r2SCAN predicts that triclinic Na₄CuPdF₈ (space group P1̄) (+1.6% biaxial strain in the (100) plane) has a longest center-to-vertex distance in the Na coordination polyhedron of 2.740 Å.

PBE predicts that orthorhombic NaLaHf₂O₆ (space group Amm2) (at 6 GPa) has a longest center-to-vertex distance in the Na coordination polyhedron of 2.539 Å and a volumetric change of -3.759 %.

PBE predicts that triclinic NaHZnP₂O₇ (space group P1̄) (-1.5% uniaxial strain along [100]) has a longest center-to-vertex distance in the Na coordination polyhedron of 2.843 Å and a mean transverse strain ε_trans of 0.623 %.

PBEsol gives T1-phase NaNbO3 (space group Cmcm) (-1.5% biaxial strain in the (001) plane) a longest center-to-vertex distance in the Na coordination polyhedron of 2.863 Å and a (001) out-of-plane strain of 0.727 %.

PBEsol predicts that monoclinic NaCrO₂ (space group C2/m) (-3% biaxial strain in the (001) plane) has a longest center-to-vertex distance in the Na coordination polyhedron of 2.311 Å and a (001) out-of-plane strain of 1.897 %.

PBEsol gives monoclinic NaAgIn₂S₄ (space group C2/m) (at 1 GPa) a longest center-to-vertex distance in the Na coordination polyhedron of 2.836 Å and a volumetric change of -1.579 %.

PBE+D3(BJ) gives monoclinic NaH₄BO₄ (space group P2₁/c) (at 2 GPa) a longest center-to-vertex distance in the Na coordination polyhedron of 2.448 Å and a volumetric change of -5.405 %.

r2SCAN predicts that monoclinic Na₂HPO₄ (space group P2₁) (-0.5% uniaxial strain along [010]) has a longest center-to-vertex distance in the Na coordination polyhedron of 2.780 Å.

PBE predicts that monoclinic Na₂In₂GeS₆ (space group Cc) (+1.5% uniaxial strain along [100]) has a longest center-to-vertex distance in the Na coordination polyhedron of 3.156 Å and a mean transverse strain ε_trans of -0.621 %.

PBEsol predicts that orthorhombic NaH₂AlCO₅ (space group Imma) (+2% uniaxial strain along [001]) has a longest center-to-vertex distance in the Na coordination polyhedron of 2.446 Å and a mean transverse strain ε_trans of -0.752 %.

PBE predicts that monoclinic Na₂IrO₃ (space group C2/m) (-4.5% biaxial strain in the (001) plane) has a longest center-to-vertex distance in the Na coordination polyhedron of 2.446 Å and a (001) out-of-plane strain of 3.435 %.

PBEsol gives monoclinic Na₂Sb₂TeSe₃ (space group Pm) (-3% biaxial strain in the (001) plane) a longest center-to-vertex distance in the Na coordination polyhedron of 3.145 Å and a (001) out-of-plane strain of 2.862 %.